1. wurtzite-type Al0.67Sc0.33N with zinc substituted on 2.08% and titanium on 2.08% of the cation sites, zero stress, one Al30Sc16TiZnN48 SQS supercell, coherent switching path through the planar layered-hexagonal structure: r2SCAN+rVV10 mean travel of the anions relative to the cations 1.036 Å, effective charge of an anion over its travel -3.03 e
2. aqueous oxidation of the Si-H bond of Si-H on the dimer of a nine-atom cage cut from Si(100) and capped with H (a cluster model of silicon) by H2O2 with HF, microsolvated by 3 additional waters, 1 M etchant with its components preassociated, oxidation in a single step: r2SCAN-D4/SMD//B3LYP-D4 (remark: this method missed its lab check) Gibbs energy of the reactant complex relative to the separated reactants (25 °C) 21.7 kJ/mol, Gibbs energy of the transition state relative to the separated reactants (Si-O forms, H-O forms, Si-H breaks, O-O breaks and 4 H transfers, 25 °C) 97.2 kJ/mol, Gibbs energy of the product complex relative to the separated reactants (25 °C) -384.3 kJ/mol
3. aqueous cleavage of the Si-B bond of SiF3-BH3⁻ (a cluster model of boron-doped silicon) by F⁻, microsolvated by 3 extra waters, 1 mol/L etchant, associative route: B3LYP-D4/C-PCM (remark: this method missed its lab check; continuum solvation is poor at so high a charge) Gibbs energy rise at 25 °C (between the two points that set ωB97M-V's barrier) 146.5 kJ/mol
4. Si vacancy near the SiO2/Si(111) interface, 1.9 Å from interface 1 into the Si, bonded to 4 Si atoms: HSE06 hybrid DFT (remark: one site in one model; a metastable level; a nearby site is lower; a lower state of another sort isn't counted; this method missed its lab check) transition level above valence band of Si (0/-1) 1.06 eV, transition level below conduction band of Si (0/-1) 0.06 eV, transition level above valence band of amorphous SiO2 (0/-1) 4.56 eV, transition level below conduction band of amorphous SiO2 (0/-1) 2.91 eV
5. CdTe, Te-vacancy-assisted migration of Te-site P, path: the lowest for long-range travel, charge +1: HSE06 hybrid DFT (remark: not checked against measurements) migration barrier 1.86 eV, migration volume (positive if pressure raises the barrier) -27.3 Å³, slope of the migration barrier with tensile biaxial strain in the (001) plane (minimum over orientations) -27 meV/%, slope of the migration barrier with tensile biaxial strain in the (001) plane (maximum over orientations) 185 meV/%, slope of the migration barrier with tensile strain under uniaxial stress along [110] (minimum over orientations) -16 meV/%, slope of the migration barrier with tensile strain under uniaxial stress along [110] (maximum over orientations) 99 meV/%
6. ferroelectric o-phase (Pca21) Hf0.5Zr0.5O2 (001) layer between two grounded W (110) contacts, 8 cation planes thick, ordered alloy, bcc W strained to fit the film, abrupt single-domain model, polarization counted from cubic fluorite, with Sc in place of all the outermost cations and 1/2 O removed for each outermost cation at its top interface, polarized toward the top interface, planes counted from the interface that the polarization points away from: r2SCAN+rVV10 (remark: not checked against measurements; the film became distorted at an interface) out-of-plane polar cation-anion offset in cation plane 2 0.24 Å, out-of-plane polar cation-anion offset in cation plane 3 0.26 Å, out-of-plane polar cation-anion offset in cation plane 4 0.26 Å, out-of-plane polar cation-anion offset in cation plane 5 0.26 Å, out-of-plane polar cation-anion offset in cation plane 6 0.25 Å, out-of-plane polar cation-anion offset in cation plane 7 0.25 Å
7. clean (10-10) surface of AlN, Ta atom (in Cl4Ta; bonded to 4 Cl, and to 2 N of the surface) of reacted TaCl5 (split into Cl4Ta (on Al and N) and Cl (on Al)), 1.08 nm⁻² coverage: r2SCAN on r2SCAN+rVV10 geometries (remark: other products may be lower) Bader charge of Ta (ground state) 2.43 e, Bader charge of Ta (with the core hole, counting its charge) 2.13 e, adsorbate's gain of Bader electrons with the core hole (which overstates the charge transfer) 0.74
8. interstitial O in amorphous In-Ga-Zn oxide (In:Ga:Zn = 2:1:3), mean over sites: HSE06 (relaxed in HSE06) + transition-state theory with r2SCAN prefactors (remark: a learned potential made the glass; not checked against measurements; it may sooner change its charge at some sites; a lower hop is often missed) log10 of the lowest-barrier hop's rate per second (charge -2, the spare oxide ion moves on, at 100 °C) -0.2, log10 of the lowest-barrier hop's rate per second (charge -2, the spare oxide ion moves on, at 250 °C) 3.5, log10 of the lowest-barrier hop's rate per second (charge -2, the spare oxide ion moves on, at 400 °C) 5.6
9. amorphous indium zinc oxide with an atomic In:Zn ratio of 2:1, H atom (of a hydroxyl; nearest O at 0.975 and 2.27 Å; its O has In at 2.21 Å (which has 5 O), In at 2.25 Å (6 O), In at 2.45 Å (6 O)) at interstitial H (charge +1; as a hydroxyl; nearest metals In at 2.6 Å, In at 2.6 Å, In at 2.6 Å, In at 2.7 Å and Zn at 2.8 Å): r2SCAN meta-GGA (remark: such values missed their lab check, which had only other elements; a learned potential made the glass; includes a lasting rearrangement of the glass) quadrupole coupling C_Q of ²H 0.270 MHz, field-gradient asymmetry η 0.03
10. baddeleyite-type HfO2, Ta_Hf–Sr_Hf, charge -2, spin 1/2, about C1 symmetry, nucleus: Ta with 7 O at 1.94 to 2.29 Å, part of the defect and with the most spin: r2SCAN on HSE06 geometries net spin on the atom (in its Voronoi cell) 0.629 electrons
11. bare, unpassivated (001) surface of the C54 polymorph of TiSi2, intact adsorbed CF, 0.64 nm⁻² coverage: r2SCAN on r2SCAN+rVV10 geometries (remark: the thin slab distorts; the surface is metastable, as it has a lower form; at best metastable, as a reacted form is lower) work function with the adsorbate 3.97 eV
12. AlClI3* → AlI3* + Cl*, Al/Cu-terminated η2-CuAl(001), axes b < c < a: rev-vdW-DF2 Al-Cl distance in the transition state (breaking bond) 3.03 Å, magnitude of the transition state's imaginary frequency (rigid slab) 24 cm-1, net Bader charge on the adsorbate in the transition state -1.30 e, zero-point correction to the forward barrier 0.00 eV
13. HfZrO4 in Pc, interstitial O, net spin 1 μB at charge +1 and 0 μB at charge 0: DD-r2SCAN (remark: one charge is never the lowest (negative U); such values missed their lab check) vertical emission energy if radiative (electron capture at charge +1) 3.83 eV, vertical photoionization energy (electron release from charge 0) 6.31 eV
14. the aqueous equilibrium [Ni(C2H8N2)2(H2O)2]²⁺ + C2H8N2 ⇌ [Ni(C2H8N2)3]²⁺ + 2 H2O, ligand, in any protonation state: ethylenediamine: ωB97M-V/SMD//B3LYP-D4 with 12 explicit outer waters (remark: this method missed its lab check; the method's mean absolute error on like measurements is 2.5 log units; a structure keeps a stray imaginary mode) log10 of the binding constant at 25 °C 4.6, standard Gibbs energy of reaction at 25 °C -26.4 kJ/mol
15. cleavage of the Si-C bond in SiF3-C6H5 by aqueous HF, a cluster model for as-deposited and plasma-treated low-k dielectrics, microsolvated by 3 extra waters, 1 mol/L etchant, associative route: LC-ωPBE-D3(BJ)/SMD//B3LYP-D4 (remark: this method missed its lab check) Gibbs energy barrier at 25 °C (largest rise from the reactants or any minimum reached first) 113.7 kJ/mol, log10 of the Eyring rate per bond in s⁻¹ (25 °C, 1 mol/L of etchant) -7.1
16. rutile SnO2 in #136, V_O–Zn_Sn, lowest-energy structure taken separately for each charge: HSE06 hybrid DFT (remark: the supercell may bias an open shell's anisotropy; a charge isn't stable at this strain; not checked against measurements) transition level above the valence band top at -2% biaxial strain in the (001) plane (+1/0) 0.653 eV
17. clean (10-10) surface of GaN, surface Ga atom (bonded to 3 N, and to O of the adsorbate; 0.1 Å below the adsorbate-free surface's top heavy atom) beside intact adsorbed H2O2, 1.01 nm⁻² coverage: r2SCAN on r2SCAN+rVV10 geometries (remark: at best metastable, as a reacted form is lower) Bader charge of Ga (ground state) 1.63 e, Bader charge of Ga (with the core hole, counting its charge) 1.95 e
18. CH2NH adsorbed on Al/Cu-terminated θ-CuAl2(101): optB88-vdW//rev-vdW-DF2 (remark: the same calculation in rev-vdW-DF2 missed its lab check) adsorption energy (negative if bound) -1.71 eV, formation energy (against CH4(g), NH3(g) and H2(g)) 0.64 eV
19. α-quartz SiO2(10-10) with 7.6 vicinal silanols per nm², etch step (*O)SiF3 + HF(g) + NH3(g) → *OH + NH3(g) + SiF4(g) (HF breaking the last Si-O back bond, with NH3 as the proton's relay; once the site has reacted with 2 HF), 1.31 nm² cell: HSE06-D3(BJ)//r2SCAN+rVV10 with a ωB97M-V cluster correction (remark: not checked against measurements; a proton is already shared or passed in the adsorbed state) co-adsorption energy of both molecules before reaction (negative if bound) -1.61 eV
20. gaseous RhF, name: rhodium monofluoride: binary-encounter-Bethe (BEB) theory on G0W0 levels//ωB97X-D3(BJ) (remark: not checked against measurements) total electron-impact ionization cross section at 10 eV 0.142 Å², total electron-impact ionization cross section at 12 eV 0.743 Å², total electron-impact ionization cross section at 15 eV 1.89 Å², total electron-impact ionization cross section at 20 eV 3.64 Å², total electron-impact ionization cross section at 30 eV 5.82 Å², total electron-impact ionization cross section at 50 eV 7.63 Å²
21. CH3C* → CH3* + C* on Rh(100): optB88-vdW//rev-vdW-DF2 (remark: not checked against measurements) reaction energy (each species adsorbed separately) 0.21 eV
22. diffusion of the pair of substitutional Cu and a vacancy on Ta sites along the (10-12) twin boundary in WC-type TaN: DFT (PBEsol) (remark: not checked against measurements; the defect probably lies lower away from the boundary; not relaxed in its magnetic state) segregation energy from the same defect in bulk TaN (negative if bound) -1.08 eV
23. In-Ga-Zn oxide (amorphous, 2:3:1 metal atomic ratio), O atom (bonded to 2 In, 1 Ga and 1 Zn; 3.07 Å from the defect) at interstitial H (charge -1; as H on metal; nearest metals In at 1.8 Å, Zn at 1.9 Å, Ga at 2.3 Å, In at 2.6 Å and In at 3.5 Å): r2SCAN meta-GGA (remark: not checked against measurements; a learned potential made the glass; usually not the lowest form at this charge; includes a lasting rearrangement of the glass; without the cell's charged background, about 0.2 eV higher per unit of positive charge; with the core hole its sign may differ) initial-state O 1s binding-energy shift (relative to its element's mean in the defect-free film) -0.10 eV, initial-state O 1s binding-energy shift (relative to the same atom without the defect) -0.17 eV
24. isolated Se atom on free-standing pristine single-layer 1H-MoS2: RPBE-D3(0) on r2SCAN+rVV10 geometries (remark: r2SCAN+rVV10 missed the one such barrier measured; bonds of the sheet break open; the guest pulls one of the sheet's atoms from its place; the atom probably desorbs more easily than it passes; partly strain, at r2SCAN+rVV10's lattice constant) barrier to pass through the sheet from where it lands 6.68 eV
25. monoclinic ZrO2, S_O, charge -1, spin 1/2, on the O site with 3 Zr at a mean 2.09 Å, about C1 symmetry, nucleus: Zr with 7 O at 2.07 to 2.28 Å, 3.17 Å from the atom with the most spin: PBEsol on HSE06 geometries (remark: hardly checked against measurements for such a metal; much of the isotropic part may be the PAW potential's error; the isotropic part is numerically unsure by about 3 MHz; the orbital term is left out, and may be large; the isotropic part lacks core polarization) isotropic ⁹¹Zr hyperfine coupling a 22.4 MHz
26. interstitial O near the interface of amorphous Al2O3 on amorphous InGaZnO4, 0.5 Å into the amorphous InGaZnO4 from interface 2, bonded to 1 O + 1 Zn at charge +2, bonded to 1 Al + 2 In + 1 Zn at charge -2, Fermi level at the VBM of amorphous InGaZnO4, against O2 molecules: HSE06 hybrid DFT (remark: one site in one model; includes a wider rearrangement of the stack; not converged with the cell's size; its depth differs with its charge; not checked against measurements) formation energy (charge -2) 4.04 eV
27. anatase TiO2:P,Li (3 P and 1 Li at Ti sites, 16-formula-unit cell), lowest-energy config. found, stress σ = 0: DFT (PBEsol) (remark: the same calculation in r2SCAN+rVV10 missed its lab check; the rutile cell can't hold a distortion that may lower it; these methods wrongly put other TiO2 phases below rutile) energy relative to the rutile phase -28.6 meV per formula unit
28. gas-phase ligand-exchange TS for SiHF3 + SiH4 → SiH2F2 + SiH3F, reaction path with 2S+1 = 1: ωB97X-D3(BJ) Si-F distance (forming bond) 1.89 Å, Si-F Mayer bond order (forming bond) 0.51
29. outward migration of atomic boron at the silicon-terminated (011) surface of PtSi, b < a < c convention, B at 1.3 atoms/nm², hopping from its ground-state site 2.37 to 4.73 Å deep to that within 2.37 Å: r2SCAN+rVV10 on rescaled rev-vdW-DF2 geometries (remark: not checked against measurements; a host atom moved far off its site) overall barrier (without zero-point energy) 1.15 eV
30. amorphous Ga2O3, Ga atom (neighbours O at 1.89, 1.93, 1.96 and 2.01 Å; H at 1.66 Å; nearest metal Ga at 2.68 Å; 1.66 Å from the defect) at interstitial H (charge -1; as H on metal; nearest metals Ga at 1.7 Å, Ga at 1.9 Å, Ga at 2.8 Å, Ga at 3.2 Å and Ga at 3.3 Å): LAK ΔSCF on r2SCAN geometries (remark: not checked against measurements; a learned potential made the glass; usually not the lowest form at this charge; without the cell's charged background, about 0.2 eV higher per unit of positive charge) core-level Ga 2p binding-energy shift (relative to its element's mean in the defect-free film) -0.49 eV
31. amorphous In-Ga-Zn oxide (In:Ga:Zn = 4:2:3), In atom (neighbours O at 2.07, 2.16, 2.19, 2.25 and 2.32 Å; nearest metal Ga at 2.97 Å; 2.25 Å from the defect) at an O vacancy holding one H (charge 0; as H on metal; the missing O was bonded to 2 In and 2 Zn; nearest metals In at 1.9 Å, Zn at 2.2 Å, In at 2.3 Å, Zn at 2.3 Å and In at 3.3 Å): LAK on r2SCAN geometries (remark: a learned potential made the glass; this form is never the stable one in HSE06) net s spin on the atom (in its PAW sphere) 0.034 electrons, net p spin on the atom (in its PAW sphere) 0.035 electrons, net d spin on the atom (in its PAW sphere) 0.007 electrons
32. O(2×2)/Ru(0001) surface with hcp-site O at 1/4 ML coverage, O atom (in C12H9Co2O6; bonded to C; O-C 1.14 Å; one of 2 alike) of reacted dicobalt hexacarbonyl tert-butylacetylene (split into C12H9Co2O6 (on O and Ru) and H (on Ru)), 0.57 nm⁻² coverage: PBEsol ΔSCF on r2SCAN+rVV10 geometries (remark: its lab check passed, but had no case like this; other products may be lower) core-level O 1s binding energy (from the Fermi level, calibrated to one measured line) 532.54 eV